Simulation summary

Bi(0001)/tetragonal zirconia-structured ZrO$_{2}$(101) was studied in r²SCAN+rVV10, where its interlayer distance at the interface equals 2.53 angstrom. Within r²SCAN+rVV10, P63/mmc AuSn(10-11) on Fm-3m PbSe(100) is found to have a closest atomic contact across the interface of 2.66 angstrom and an interface dipole Δ of 0.584 eV.